Computed values

According to harmonic transition-state theory on RPBE//rev-vdW-DF2, the reaction Mo(acac)* + H* → Mo* + Hacac* on Mo(110) (Hacac: acetylacetone (enol), acac: acetylacetonate) (remark: the barrier may be far too high, as the path may not begin at the reactant's lowest pose; only an estimate, as no saddle converged) has a log10 of the forward rate constant in s⁻¹ (200 °C, per site at unit coverages) of -6.0, a log10 of the forward rate constant in s⁻¹ (300 °C, per site at unit coverages) of -2.8, a log10 of the forward rate constant in s⁻¹ (400 °C, per site at unit coverages) of -0.6 and a log10 of the backward rate constant in s⁻¹ (300 °C, per site at unit coverages) of 8.8.

According to harmonic transition-state theory on optB88-vdW//rev-vdW-DF2, the surface reaction AlHCl_ads → AlCl_ads + H_ads on NiAl(110), Al/Ni termination (remark: the same calculation in rev-vdW-DF2 missed its lab check on barriers) has a log10 of the forward rate constant in s⁻¹ (200 °C) of 12.6, a log10 of the forward rate constant in s⁻¹ (300 °C) of 12.7, a log10 of the forward rate constant in s⁻¹ (400 °C) of 12.8 and a log10 of the backward rate constant in s⁻¹ (300 °C, per site at unit coverages) of 11.4.